Crystal & Symmetry & System & Theory & Remark & Result & experiment \\
\hline
bare (0001)-oriented cobalt surface & - & ordered monolayer of the phosphonic acid C11H23O3P (R-PO(OH)2 → RPO3H* + ½ H2, R = undec-10-enyl), molecular coverage 4.76 nm⁻², 1 per periodic cell & rev-vdW-DF2 & this kind of calculation missed its lab check & d$_{SAM}$ (top uncoated-surface atom to top adsorbate atom, excl. H) 16.2 angstrom & - \\
In(101) surface & I4/mmm, no. 139 & body-centred tetragonal structure, 16.3 Å slab, relaxed in the 1×1 cell, cut between atomic planes 2.72 Å apart & r2SCAN & in r2SCAN the structure is unstable, or nearly so, even before it's strained & E$_{vac}$ − E$_F$ 3.95 eV & In (tetragonal, In type, I4/mmm): work function = 4.08 eV \\
gas-phase dissociative electron attachment e⁻ + GeCl2(NEtMe) → GeCl2⁻ + NEtMe & - & - & PBE0-D3(BJ)//ωB97X-D3(BJ) & not checked against measurements & 0 K thermochemical threshold energy -0.25 eV & - \\
V_O near the a-HfO$_2$/a-InGaZnO$_4$ interface & - & 1.0 Å into the amorphous InGaZnO4 from interface 1, total charge +2, reaction: H in the O vacancy + H on a nearby anion → the vacancy + H2 & HSE06 + transition-state theory with a kT/h prefactor & one path at one site in one model; not checked against measurements & log10 of the ZPE-corrected forward rate constant in s⁻¹ at 125 °C -13.1; log10 of the ZPE-corrected forward rate constant in s⁻¹ at 400 °C -2.2; log10 of the reverse-reaction rate per second with zero-point vibrational energy correction, 125 °C 5.9; log10 of the reverse-reaction rate per second with zero-point vibrational energy correction, 400 °C 9.0 & - \\
InGaZnO$_4$ & P2/m, no. 10 & Vac$_\text{Ga}$ defect, ordered-cation model, N↑ − N↓ equivalent to 1 μB at q = 0 and 0 μB at q = -1 & r2SCAN & one charge is never the lowest (negative U); the same atoms are lower as another defect; the spin is unsure; such values missed their lab check & structural relaxation energy of the q = 0 state from the atomic positions of the q = -1 state 0.70 eV; Huang–Rhys factor in charge state 0, starting from the geometry of charge state -1 27; ħΩ (charge 0, 0/-1 configuration coordinate) 18 meV; structural relaxation energy of the q = -1 state from the atomic positions of the q = 0 state 1.34 eV; Huang–Rhys factor in charge state -1, starting from the geometry of charge state 0 57; ħΩ (charge -1, 0/-1 configuration coordinate) 20 meV & - \\
V_O near the a-Al$_2$O$_3$/a-InGaZnO$_4$ interface & - & 0.4 Å deep in the a-Al$_2$O$_3$ layer measured from interface 2, bonded to 2 Al and 2 In & HSE06 & one site in one model; one charge is only metastable; includes a wider rearrangement of the stack; not converged with the cell's size; an unsure charge correction; a lower structure may be missing; this method missed its lab check; includes rebonding & ΔQ = (Σ m$_i$ ΔR_i²)^½ between charge states +2 and 0 31.5 amu^½ Å & - \\
gaseous Ir(C2H4)2 & - & name: bis(ethylene)iridium & r2SCAN-D4//ωB97X-D3(BJ) & not checked against measurements; includes a large, rough spin-orbit shift & vertical electron affinity 0.76 eV & - \\
a 3-atom Ru cluster on bare wurtzite ZnO(10-10) & - & lowest form found, unreacted with the surface & rev-vdW-DF2 & the same calculation in r2SCAN+rVV10 missed its lab check; the flat form isn't level & energy per atom above the bulk-metal reference 3.01 eV; binding energy per atom relative to free atoms (positive = bound) 4.15 eV & - \\
chlorine interstitial (Cl_i) in amorphous In-Zn oxide with In:Zn = 2:1 & - & where at net charge -1 it sits as a chloride ion forming a 2.60 Å Cl–Zn bond plus 2.62 Å and 2.86 Å Cl–In bonds, electron chemical potential at the CBM, referred to (1/2)Cl$_2$ & DD-PBE0 & a learned potential made the glass; not checked against measurements; one site in one model; includes a lasting rearrangement of the glass & formation energy of the defect in the -1 charge state -1.29 eV & - \\
Mo & Im$\bar{3}$m, no. 229 & γ-line for a rigid shift of 1/2[1$\bar{1}$1] on the (110) plane, 3% out-of-plane compression, with work against the resulting constant stress counted in the energy & r2SCAN & not checked against measurements & unstable stacking fault energy γ$_{usf}$ with relaxation only normal to the slip plane 1780 mJ/m²; position of the unstable stacking fault as a fraction of the slip vector (normal relaxation only) 0.5; τ$_{max}$ (relaxed only along the normal) 22.33 GPa & - \\
H-passivated Si(001)-2×1, except at the reaction site, with a single subsurface Sb atom just below that site & - & reaction SiH2Cl2(g) → SiH2Cl* + Cl* (dissociative adsorption) at the two atoms of one dimer (bare Si and bare Si), 2.36 nm² supercell & transition-state theory on r2SCAN+rVV10 & this method missed its lab check on barriers & log10 of the rate constant in s⁻¹ from the adsorbed state at 800 °C 10.3; log10 of the rate constant in s⁻¹ from the adsorbed state at 1000 °C 10.6 & - \\
a free-standing (001) film of 2 cation layers cut from polar orthorhombic (Pca21) ZrO2 & - & polar axis c, with 1 × (OH⁻ added on the positive face and H⁺ added on the negative face) per 27 Å² cell & r2SCAN+rVV10 & not checked against measurements; it may have no barrier to the lower form; only metastable & mean cation–anion bond length in cation layer 1 (numbered from the positively polarized face) 2.088 angstrom; mean cation–anion bond length in cation layer 2 (numbered from the positively polarized face) 2.105 angstrom & - \\
oxygen-deficient In-doped rutile TiO$_2$ (4 Ti-site In and 2 O vacancies in 8 f.u.) & - & lowest arrangement found, stress-free, space group Imma & HSE06 on r2SCAN+rVV10 geometries & not checked against measurements; the rutile cell is probably only metastable & calculated VBM–CBM gap 4.48 eV & - \\
Si (Fd-3m) doped with 1.85 at.% substitutional Sn (9.2×10²⁰ cm⁻³) & - & neutral dopants on a regular lattice, r2SCAN cell of the dopant-free crystal, SOC off & TASK on r2SCAN geometries & not checked against measurements & ΔE$_V$ on doping (host-core aligned) 0.065 eV; unfolded spectral weight of the valence band maximum 96 %; percentage contribution of tin to the valence band maximum (VBM) 6.6 %; shift of the conduction band minimum on doping, referenced to the host atomic cores 0.001 eV; remaining spectral weight at the bottom of the conduction band 99 %; fraction of the conduction band edge state on tin 2.4 % & - \\
gas-phase ion-pair formation e⁻ + AcOtBu → tBu⁺ + OAc⁻ + e⁻ & - & parent molecule: tert-butyl acetate & ωB97M-V//ωB97X-D3(BJ) & not checked against measurements & 0 K thermochemical threshold energy 7.18 eV & - \\
In-Ga-O in the amorphous phase (In:Ga at. ratio 2:1) & - & O atom (neighbours In at 2.11 Å (which has 5 O), In at 2.17 Å (4 O), In at 2.18 Å (6 O), In at 2.29 Å (6 O); 3.33 Å from the defect) at an O vacancy (charge +1; the missing O was bonded to 2 In and 1 Ga; nearest metals In at 1.8 Å, In at 2.1 Å, Ga at 2.6 Å, Ga at 3.2 Å and Ga at 3.4 Å) & LAK on r2SCAN geometries & not checked against measurements; a learned potential made the glass; this form is never the stable one in HSE06 & Fermi contact coupling A$_{iso}$ of ¹⁷O -34.1 MHz; principal ¹⁷O hyperfine coupling constant of smallest magnitude -26.3 MHz; intermediate-magnitude principal value of the ¹⁷O hyperfine tensor -26.5 MHz; ¹⁷O HFC tensor principal value of greatest magnitude -49.5 MHz & - \\